Calculated properties

[r²SCAN+rVV10] In3BrCl5 (Cmmm, orthorhombic): ⟨q_Bader⟩(In) = 1.26 e, ⟨q_Bader⟩(Br) = -0.56 e, ⟨q_Bader⟩(Cl) = -0.65 e